Simulation summary

A (001) slab of sodium metathioantimonite (t ≈ 11 Å, outermost Na atoms replaced with Ag) was studied in optB88-vdW, where its calculated min. direct gap equals 0.362 eV.
The (010) surface of CuCdGaS3 (Cm) (7.7 Å film) was studied in DFT-HSE06, where its calculated min. direct gap equals 2.428 eV.
Mg2C (Fm-3m) was studied in LDA (VWN), where its calculated min. direct gap equals 1.597 eV.
Within DFT-HSE06, a Ca$_2$CdO$_3$(001) slab (Immm, orthorhombic) (15.0 Å thick film) is found to have a calculated min. direct gap of 2.587 eV.
a beta-lead(IV) oxide(100) slab (P4$_2$/mnm, tetragonal) (10.0 Å thick film) was studied in GW (G0W0@r2SCAN), where its calculated min. direct gap equals 1.374 eV.
Within DFT-HSE06, an ordered Hg$_{0.6}$Zn$_{0.4}$Te(100) slab (C2, monoclinic) (15.0 Å thick film) is found to have a calculated min. direct gap of 1.589 eV.
Within DFT-HSE06, a Rb$_2$AgNbS$_4$(010) slab (Fddd, orthorhombic) (6.8 Å thick film) is found to have a calculated min. direct gap of 3.160 eV.
a Tl$_2$ZnF$_4$(100) slab (I4/mmm, tetragonal) (8.2 Å thick film) was studied in HISS, where its calculated min. direct gap equals 5.558 eV.